At the PBEsol level, ordered MgTe₀.₅Se₀.₅ in Cm shows a hole mass (harmonic mean over directions) of 0.539 m_e, a shear modulus (Hill average) of 12.41 GPa, a Young's modulus (Hill average) of 33.81 GPa, a highest zone-centre vibration of the computed cell of 293.1 cm⁻¹, an energy of mixing from MgTe and MgSe in the P63mc structure of 18.5 meV/atom and a Poisson's ratio (Hill average) of 0.362.
At the PBEsol level, GaAl₂P₂As in P3m1 (biaxially strained by +3% in the (0001) plane) shows a hole mass (harmonic mean over directions) of 0.243 m_e, an energy relative to the unstrained cell of 19.78 meV/atom and a mean in-plane stress, positive in tension of 4.834 GPa.
At the LDA level, LiNO₃ (lithium nitrate) in R3̄c shows a hole mass (harmonic mean over directions) of 3.126 m_e.
According to PBEsol, rhombohedral germanium monoselenide (remark: doubtful: the gap is so narrow that the bands may be inverted) has a hole mass (harmonic mean over directions) of 0.241 m_e.
At the PBE level, ordered Ga₀.₅Al₀.₅N in R3m (biaxially strained by -0.8% in the (0001) plane) shows a hole mass (harmonic mean over directions) of 0.506 m_e.
According to r2SCAN, hexagonal lanthanum oxysulfide in P3̄m1 (+2.4% (0001) biaxial strain, out-of-plane dimension fixed) has a hole mass (harmonic mean over directions) of 1.759 m_e, an energy relative to the unstrained cell of 15.67 meV/atom and a mean in-plane stress, positive in tension of 5.128 GPa.
At the PBEsol level, NaLi5S3 in Imm2 shows a hole mass (harmonic mean over directions) of 0.779 m_e, a shear modulus (Hill average) of 23.95 GPa, a Young's modulus (Hill average) of 59.45 GPa, a highest zone-centre vibration of the computed cell of 444.6 cm⁻¹, an energy of mixing from Li2S and Na2S in the Fm-3m structure of 35.16 meV/atom and a Poisson's ratio (Hill average) of 0.241.
At the GFN1-xTB (tight binding) level, cubic BAs in F-43m (+2.4% biaxial strain in the (111) plane, other dimensions held) shows a hole mass (harmonic mean over directions) of 0.201 m_e, an energy relative to the unstrained cell of 18.16 meV/atom and a mean in-plane stress, positive in tension of 8.728 GPa.
According to PBE, GaAl₂N₃ in P3m1 (remark: doubtful) has a hole mass (harmonic mean over directions) of 0.556 m_e.
At the SCAN level, ordered In₀.₅Al₀.₅P in P3m1 (biaxially strained by -4.5% in the (0001) plane) shows a hole mass (harmonic mean over directions) of 0.331 m_e, an energy relative to the unstrained cell of 54.23 meV/atom and a mean in-plane stress, positive in tension of -8.802 GPa.
According to r2SCAN, GaAl₂SbAs₂ in I4̄m2 has a hole mass (harmonic mean over directions) of 0.193 m_e.
At the LDA level, cesium silver bismuth chloride double perovskite in Fm3̄m (P = 1 GPa) shows a hole mass (harmonic mean over directions) of 0.365 m_e.